formula, symmetry, functional, GH [GPa], Young's modulus (Voigt–Reuss–Hill average) [GPa], elastic modulus C11 [GPa], elastic modulus C12 [GPa], elastic modulus C13 [GPa], elastic modulus C33 [GPa]
MgZn2Se3, P-3m1, PBEsol, 40.49, 103.1, 129.5, 50.75, 47.26, 132.1